Simulation summary

Formula & Method & Remark & Shortest interatomic distance to H at the top of the lowest hopping barrier [Å] & Adatom z coordinate at the saddle point of the easiest hop, with the clean surface's topmost atom at z = 0 [Å] & Bader charge at the transition state of the lowest-barrier hop [e] & Size of the adatom's Hirshfeld spin moment at the activated state of the easiest hop [μB] \\
\hline
lone Mo adatom on TiN(111) with a complete NH adlayer where the next N atoms would sit & r²SCAN+rVV10 & a lower site may have been missed; an idealized termination & 1.86 & -0.07 & 1.06 & 0.00 \\
adsorbed Bi monomer on Ru(0001) with a complete H adlayer occupying the threefold fcc sites & r²SCAN+rVV10 & - & 2.31 & 1.31 & 0.46 & 0.00 \\